Simulation summary

Task: estimate the DFT-r2SCAN result for tetragonal Si₂BAs [I4̄2d].
Answer: calculated VBM–CBM gap 0.27 eV

Task: estimate the DFT-r2SCAN result for Ruddlesden-Popper ZrBa₂O₄.
Answer: calculated VBM–CBM gap 3.62 eV

Task: estimate the DFT-HSE06 result for orthorhombic MnLaN₂ [Pmmn].
Answer: calculated VBM–CBM gap 1.15 eV

Q: What does r2SCAN0 give for monoclinic Nb₂ScO₆ [P2₁/c]?
A: The calculated VBM–CBM gap is 1.77 eV.

Q: What does DFT-HSE06 give for orthorhombic rubidium tetraselenotungstate [Pnma]?
A: The calculated VBM–CBM gap is 2.00 eV.

Task: estimate the HSE06+D3 result for ZnAlON [Pmc21].
Answer: calculated VBM–CBM gap 3.55 eV

Task: estimate the DFT-HSE06 result for cubic ordered In₁.₅Ga₀.₅O₃ [Ia3̄].
Answer: calculated VBM–CBM gap 2.74 eV

Q: What does r2SCANh give for cubic Sc₃YO₆ [Ia3̄]?
A: The calculated VBM–CBM gap is 5.12 eV.